First-principles data

| Compound | Symmetry | Case | Method | Remark | γ_surf [J/m²] |
|---|---|---|---|---|---|
| Cr1 Pd8(100) | I4/mmm, tetragonal | 8.2 Å thick | MACE-MPA-0 (machine-learned potential) | not the ground state | 1.65 |